{"compound": "the gas-phase dissociation SeOBr⁺ → SeBr⁺ + O", "method": "ωB97M-V//ωB97X-D3(BJ)", "remark": "not checked against measurements", "reaction energy for dissociation at 0 K [eV]": 3.46}
{"compound": "gas-phase dissociation SbH2(NEtMe)⁺ → SbH(NEtMe)⁺ + H", "method": "ωB97M-V//ωB97X-D3(BJ)", "remark": "not checked against measurements; the ion is at best metastable", "reaction energy for dissociation at 0 K [eV]": 1.83}
{"compound": "the gas-phase dissociation NbOBr2⁻ → NbOBr + Br⁻", "method": "ωB97M-V//ωB97X-D3(BJ)", "remark": "not checked against measurements", "reaction energy for dissociation at 0 K [eV]": 3.16}
{"compound": "the gas-phase dissociation RhCp(C2Me2)(CO)⁺ → RhCp(CO) + MeC≡CMe⁺", "system": "C2Me2: 2-butyne", "method": "ωB97M-V//ωB97X-D3(BJ)", "remark": "not checked against measurements; a ground state's spin is unsure", "reaction energy for dissociation at 0 K [eV]": 4.30}
{"compound": "gas-phase dissociation ZrF2(NMe2)⁻ → ZrF(NMe2) + F⁻", "method": "ωB97M-V//ωB97X-D3(BJ)", "remark": "not checked against measurements; a ground state's spin is unsure", "reaction energy for dissociation at 0 K [eV]": 4.30}
{"compound": "gas-phase reaction FeOCl⁻ → FeCl + O⁻", "method": "ωB97M-V//ωB97X-D3(BJ)", "remark": "not checked against measurements; unsure, as CCSD(T) disagrees; a ground state's spin is unsure", "reaction energy for dissociation at 0 K [eV]": 5.71}
{"compound": "the gas-phase dissociation MoO2Cl(NH2)⁻ → MoOCl(NH2) + O⁻", "method": "ωB97M-V//ωB97X-D3(BJ)", "remark": "not checked against measurements; unsure, as CCSD(T) disagrees; a structure keeps a stray imaginary mode; a ground state's spin is unsure", "reaction energy for dissociation at 0 K [eV]": 6.69}
{"compound": "the gas-phase dissociation HfCl4(OMe2)⁻ → HfCl3(OMe2)⁻ + Cl", "method": "ωB97M-V//ωB97X-D3(BJ)", "remark": "not checked against measurements", "reaction energy for dissociation at 0 K [eV]": 5.09}
{"compound": "F loss from SiHF2Cl⁺ to give SiHFCl⁺ in the gas phase", "method": "ωB97M-V//ωB97X-D3(BJ)", "remark": "not checked against measurements", "reaction energy for dissociation at 0 K [eV]": 2.61}
{"compound": "the gas-phase dissociation CF3OO⁻ → CF3⁻ + O2", "system": "parent molecule: trifluoromethylperoxyl radical", "method": "ωB97M-V//ωB97X-D3(BJ)", "remark": "not checked against measurements", "reaction energy for dissociation at 0 K [eV]": 2.30}
{"compound": "gas-phase reaction NbO2⁻ → NbO + O⁻", "method": "ωB97M-V//ωB97X-D3(BJ)", "remark": "not checked against measurements; unsure, as CCSD(T) disagrees; spin-contaminated", "reaction energy for dissociation at 0 K [eV]": 6.66}
{"compound": "O loss from RhO3⁺ to give RhO2⁺ in the gas phase", "method": "ωB97M-V//ωB97X-D3(BJ)", "remark": "not checked against measurements; a ground state's spin is unsure; spin-contaminated", "reaction energy for dissociation at 0 K [eV]": 1.45}
{"compound": "reaction WF2Cl3⁺(g) → WFCl3(g) + F⁺(g)", "method": "ωB97M-V//ωB97X-D3(BJ)", "remark": "not checked against measurements", "reaction energy for dissociation at 0 K [eV]": 13.13}
{"compound": "Br loss from OsBr4⁺ to give OsBr3⁺ in the gas phase", "method": "ωB97M-V//ωB97X-D3(BJ)", "remark": "not checked against measurements", "reaction energy for dissociation at 0 K [eV]": 2.09}
{"compound": "gas-phase dissociation HfCp2(OH)2⁻ → HfCp(OH)2 + Cp⁻", "method": "ωB97M-V//ωB97X-D3(BJ)", "remark": "not checked against measurements; more diffuse functions might bind the anion more; the ion is at best metastable", "reaction energy for dissociation at 0 K [eV]": 1.44}
{"compound": "the gas-phase dissociation FNO2⁺ (in loosely held pieces) → FNO + O⁺", "method": "ωB97M-V//ωB97X-D3(BJ)", "remark": "not checked against measurements; unsure, as CCSD(T) disagrees", "reaction energy for dissociation at 0 K [eV]": 4.72}